DFT results

With PET-MAD-S 1.6 (machine-learned potential), we obtain for HfZrSnSe₆ (R3) (remark: doubtful: it includes the strain energy of another functional's geometry) an E_form of -1.14 eV atom⁻¹.

With PET-MAD-S 1.6 (machine-learned potential), we obtain for TeSe₂ (C2) (remark: doubtful: it includes the strain energy of another functional's geometry) an E_form of 0.00 eV atom⁻¹.

Calculations on ScY₂LuO₆ (P3m1) with DFT-r2SCAN yield an E_form of -3.78 eV atom⁻¹.

Calculations on SrMgCu₂ (R3m) with DFT-HSE06 (remark: doubtful: it includes the strain energy of another functional's geometry) yield an E_form of -0.02 eV atom⁻¹.

Calculations on ordered Ta₀.₅Nb₀.₅ (Cmme) with DFT-r2SCAN yield an E_form of 0.00 eV atom⁻¹.

With DFT-PBEsol, we obtain for Ba₂Rh₂Zn (R3̄m) an E_form of -0.26 eV atom⁻¹.

Calculations on GaBiTeSe (Cm) with DFT (LDA) yield an E_form of -0.24 eV atom⁻¹.

With optPBE-vdW, we obtain for ordered Hf₀.₅Zr₀.₅SnSe₂Te₂ (C2/m) (remark: doubtful: it includes the strain energy of another functional's geometry) an E_form of -0.59 eV atom⁻¹.

Calculations on ordered Hg₀.₂Cd₀.₈Se (R3m) with DFT-r2SCAN yield an E_form of -0.66 eV atom⁻¹.

With DFT (LDA), we obtain for SrZrAu₂Zn₂ (P3̄m1) an E_form of -0.56 eV atom⁻¹.

Calculations on ordered Si₀.₈₇₅Ge₀.₁₂₅ (P4̄3m) with RPA@r2SCAN yield an E_form of 0.00 eV atom⁻¹.

Calculations on Hf5Ag (P4/mmm) with DFT-PBEsol yield an E_form of -0.02 eV atom⁻¹.